Calculations on ZnFe8Sc3 [R3m] with r²SCAN yield a shear modulus G of 65.8 GPa, a modulus of elasticity of 167 GPa, a ν of 0.27, a density ρ of 6.30 g/cm3, a B of 120 GPa and an A^U of 0.25. Calculations on C12H12CoN2O6V2 [P-1] with r2SCAN+rVV10 yield a shear modulus G of 11.5 GPa, a modulus of elasticity of 29.1 GPa, a ν of 0.27, a density ρ of 2.03 g/cm3, a B of 15.4 GPa and an A^U of 5.3. Calculations on Au2Nb4Ta3 [C2/m] with r²SCAN yield a shear modulus G of 63.3 GPa, a modulus of elasticity of 171 GPa, a ν of 0.35, a density ρ of 13.6 g/cm3, a B of 193 GPa and an A^U of 0.42. Calculations on YInB2O6 [R-3] with r²SCAN yield a shear modulus G of 66.7 GPa, a modulus of elasticity of 176 GPa, a ν of 0.32, a density ρ of 4.77 g/cm3, a B of 154 GPa and an A^U of 0.94.